DFT results

Crystal, Space group, Case, Method, Remark, Result
Mg2Ir5AlB2, P4/mbm, (110) surface, RPBE, -, adsorption energy of CO by RPBE -1.81 eV
NiIr3O6(11-1) surface, No. 10, -, RPBE, -, adsorption energy of CO by RPBE -1.902 eV
SrRh2Ge2, I4/mmm, "(100) surface, slab: large", RPBE, -, adsorption energy of CO by RPBE -1.682 eV
AgSbTe2 (silver antimony telluride), No. 123, (100) face, RPBE, -, adsorption energy of CO by RPBE -0.02 eV
double perovskite Sr2LuIrO6(001) surface, -, -, RPBE, -, adsorption energy of CO by RPBE -2.057 eV
L12 Cu3Au(111) surface, No. 221, -, RPBE, -, adsorption energy of CO by RPBE -0.43 eV; adsorption energy of COOH by RPBE 0.11 eV; adsorption energy of CO less that of COOH by RPBE -0.54 eV
SrPt5Si2(100) surface, No. 71, slab: large, RPBE, -, adsorption energy of CO by RPBE -1.68 eV
Ta2Mo2C3, R-3m, "(0001) surface, slab: large", RPBE, -, adsorption energy of CO by RPBE -1.752 eV
HfTiRe(121) surface, No. 74, -, RPBE, -, adsorption energy of CO by RPBE -2.973 eV
Ni3RhSi4(11-1) surface, No. 6, -, RPBE, -, adsorption energy of CO by RPBE -1.59 eV
Nb4O5, P42/nmc, (201) surface, RPBE, -, adsorption energy of CO by RPBE -2.527 eV
LaMo2Si2C, P4/mmm, (001) surface, RPBE, -, adsorption energy of CO by RPBE -0.728 eV
Zr3ZnGa3, C2/m, -, RPBE, −1.02 eV on another face, adsorption energy of CO by RPBE -1.66 eV
La2NiIr2, Cmce, (010) surface, RPBE, -, adsorption energy of CO by RPBE -2.24 eV
kesterite copper zinc germanium sulfide(100) surface, -, -, RPBE, -, adsorption energy of CO by RPBE -0.71 eV
AgIn3Sb2Te2(001) surface, No. 115, -, RPBE, relaxed again to a volume 10% larger than its try's, adsorption energy of CO by RPBE 0.02 eV
RhSi (rhodium silicide), No. 62, (011) face, RPBE, -, adsorption energy of CO by RPBE -0.85 eV
Pt2InSb(10-10) surface, No. 187, -, RPBE, -, adsorption energy of CO by RPBE -0.72 eV
Ru5Si3, No. 55, -, RPBE, -, adsorption energy of CO by RPBE -1.772 eV
Pt4Cu3Si(114) surface, No. 139, -, RPBE, -, adsorption energy of CO by RPBE -1.37 eV
Li2NiSn2(100) surface, No. 141, -, RPBE, -, adsorption energy of CO by RPBE -1.57 eV
TiTaN(001) surface, No. 129, -, RPBE, -, adsorption energy of CO by RPBE -0.45 eV
TiRhZn(0001) surface, No. 164, -, RPBE, -, adsorption energy of CO by RPBE -1.094 eV
mitrofanovite Pt3Te4(0001) surface, No. 166, -, RPBE, -, adsorption energy of CO by RPBE -0.01 eV; adsorption energy of COOH by RPBE 0.63 eV; adsorption energy of CO less that of COOH by RPBE -0.64 eV